First-principles data

| Compound | Functional | Ca-N bond length (central atom to ligand) [Å] | IAO atomic charge at the Ca centre [e] | Atoms-in-molecules (AIM) charge of the central Ca atom [e] |
|---|---|---|---|---|
| gaseous Ca(NEt2)2 | PBE0-D3(BJ) | 2.188 | 1.81 | 1.56 |